With r2SCAN+rVV10, we obtain for tetragonal BiInAu$_{2}$Ba (space group I$\bar{4}$m2, No. 119) a mean atomic volume of 27.2 Å^3/atom.
Calculations on TmSc3(BO3)4 (space group P-1) with r²SCAN yield a mean atomic volume of 10.3 Å^3/atom.
Calculations on orthorhombic ordered YIn$_{2.5}$Ga$_{0.5}$ (space group Pbam, No. 55) with r²SCAN yield a mean atomic volume of 23.8 Å^3/atom.
Calculations on rhombohedral Mo$_{6}$Ti (space group R$\bar{3}$m, No. 166) with r²SCAN yield a mean atomic volume of 15.6 Å^3/atom.